Simulation summary

Within B2GP-PLYP-D3(BJ)//ωB97X-D3(BJ), the gas-phase dissociative ionization e⁻ + Co(acac)(C2H4) → Co(C2H4)⁺ + acac + 2 e⁻ (acac: acetylacetonato) (remark: not checked against measurements; spin-contaminated) is found to have an Eth (thermochemical, 0 K) of 10.32 eV.
Within CCSD(T)//ωB97X-D3(BJ), the gas-phase dissociative ionization e⁻ + SiPhCl3 → SiPhCl2⁺ + Cl + 2 e⁻ (remark: not checked against measurements) is found to have an Eth (thermochemical, 0 K) of 11.55 eV.
the gas-phase dissociative electron attachment e⁻ + PtCpMe3 → PtMe3⁻ + Cp was studied in B2GP-PLYP-D3(BJ)//ωB97X-D3(BJ) (remark: not checked against measurements), where its Eth (thermochemical, 0 K) equals 1.51 eV.
Within r²SCAN-D4//ωB97X-D3(BJ), the fragmentation of an isolated Cr(CO)4(PF3) molecule into Cr(CO)4⁻ and PF3 upon electron attachment (remark: not checked against measurements) is found to have an Eth (thermochemical, 0 K) of -0.36 eV.
the gas-phase dissociative ionization e⁻ + PdCl2(cod) → PdCl(cod)⁺ + Cl + 2 e⁻ (cod: 1,5-cyclooctadiene) was studied in B2GP-PLYP-D3(BJ)//ωB97X-D3(BJ) (remark: not checked against measurements), where its Eth (thermochemical, 0 K) equals 9.91 eV.
the gas-phase dissociative ionization e⁻ + Ni(CO)2(NCMe) → Ni(CO)(NCMe)⁺ + CO + 2 e⁻ (NCMe: acetonitrile) was studied in PBE0-D3(BJ)//ωB97X-D3(BJ) (remark: not checked against measurements), where its Eth (thermochemical, 0 K) equals 7.47 eV.
Within ωB97M-V//ωB97X-D3(BJ), the gas-phase ion-pair formation e⁻ + SbMe2(NHtBu) → SbMe(NHtBu)⁺ + CH3⁻ + e⁻ (remark: not checked against measurements) is found to have an Eth (thermochemical, 0 K) of 8.77 eV.
the gas-phase dissociative ionization e⁻ + Y(NH2)(NEtMe)2 → Y(NEtMe)2 + NH2⁺ + 2 e⁻ was studied in PBE0-D3(BJ)//ωB97X-D3(BJ) (remark: not checked against measurements), where its Eth (thermochemical, 0 K) equals 15.11 eV.
Within ωB97M-V//ωB97X-D3(BJ), the gas-phase ion-pair formation e⁻ + Pd(NH2)(hfac) → Pd(NH2)⁺ + hfac⁻ + e⁻ (hfac: hexafluoroacetylacetonato) (remark: not checked against measurements) is found to have an Eth (thermochemical, 0 K) of 6.79 eV.
the gas-phase dissociative electron attachment e⁻ + MnCp(CO)2(PH3) → Mn(CO)2(PH3) + Cp⁻ was studied in PBE0-D3(BJ)//ωB97X-D3(BJ) (remark: not checked against measurements; the double hybrid and the other functionals disagree), where its Eth (thermochemical, 0 K) equals 2.54 eV.
the gas-phase dissociative ionization e⁻ + BMe2(dmae) → BMe(dmae)⁺ + CH3 + 2 e⁻ (dmae: 2-dimethylaminoethoxo) was studied in ωB97M-V//ωB97X-D3(BJ) (remark: not checked against measurements), where its Eth (thermochemical, 0 K) equals 7.80 eV.
the gas-phase dissociative electron attachment e⁻ + Hf(OMe)4(SMe2) → Hf(OMe)4⁻ + Me2S was studied in PBE0-D3(BJ)//ωB97X-D3(BJ) (remark: not checked against measurements), where its Eth (thermochemical, 0 K) equals 1.11 eV.
Within PBE0-D3(BJ)//ωB97X-D3(BJ), the electron-induced dipolar dissociation of gaseous Sb(NCO)3 into Sb(NCO)2⁺ and NCO⁻ (remark: not checked against measurements) is found to have an Eth (thermochemical, 0 K) of 7.92 eV.
the gas-phase electron-impact dissociative ionization SeCl(NiPr2) + e⁻ → Cl⁺ + Se(NiPr2) + 2e⁻ was studied in B2GP-PLYP-D3(BJ)//ωB97X-D3(BJ) (remark: not checked against measurements), where its Eth (thermochemical, 0 K) equals 15.32 eV.
the gas-phase dissociative ionization e⁻ + MoF5(NiPr2) → MoF4(NiPr2) + F⁺ + 2 e⁻ was studied in r²SCAN-D4//ωB97X-D3(BJ) (remark: not checked against measurements), where its Eth (thermochemical, 0 K) equals 21.29 eV.
Within PBE0-D3(BJ)//ωB97X-D3(BJ), the gas-phase dissociative electron attachment e⁻ + Sc(NEtMe)2(OH) → Sc(NEtMe)2 + OH⁻ (remark: not checked against measurements) is found to have an Eth (thermochemical, 0 K) of 3.77 eV.
Within PBE0-D3(BJ)//ωB97X-D3(BJ), the gas-phase dissociative ionization e⁻ + Nb(O)H(OiPr)2 → Nb(O)H(OiPr) + OiPr⁺ (rearranged) + 2 e⁻ (remark: not checked against measurements) is found to have an Eth (thermochemical, 0 K) of 10.47 eV.
the gas-phase dissociative electron attachment e⁻ + LaCl2(OEt) → LaCl(OEt) + Cl⁻ was studied in PBE0-D3(BJ)//ωB97X-D3(BJ) (remark: not checked against measurements), where its Eth (thermochemical, 0 K) equals 1.69 eV.
the gas-phase dissociative electron attachment e⁻ + YCp2(SH) → YCp2 + SH⁻ was studied in PBE0-D3(BJ)//ωB97X-D3(BJ) (remark: not checked against measurements), where its Eth (thermochemical, 0 K) equals 2.03 eV.
Within r²SCAN-D4//ωB97X-D3(BJ), the gas-phase dissociative electron attachment e⁻ + GaMe3(PH3) → GaMe2(PH3)⁻ (as loosely held pieces) + CH3 (remark: not checked against measurements) is found to have an Eth (thermochemical, 0 K) of 2.26 eV.
Within ωB97M-V//ωB97X-D3(BJ), the gas-phase dissociative electron attachment e⁻ + As(NHMe)3 → As(NHMe)2⁻ + NHMe (remark: not checked against measurements) is found to have an Eth (thermochemical, 0 K) of 1.93 eV.
Within r²SCAN-D4//ωB97X-D3(BJ), the gas-phase dissociative ionization e⁻ + Mo(CO)4(py) → Mo(CO)3(py) + CO⁺ + 2 e⁻ (py: pyridine) (remark: not checked against measurements) is found to have an Eth (thermochemical, 0 K) of 15.52 eV.
the gas-phase dissociative electron attachment e⁻ + MnCp(OH) → Mn(OH)⁻ + Cp was studied in CCSD(T)//ωB97X-D3(BJ) (remark: not checked against measurements), where its Eth (thermochemical, 0 K) equals 2.39 eV.
Within ωB97M-V//ωB97X-D3(BJ), the gas-phase dissociative ionization e⁻ + WCl5(NMe3) → WCl5 + NMe3⁺ + 2 e⁻ (remark: not checked against measurements) is found to have an Eth (thermochemical, 0 K) of 8.83 eV.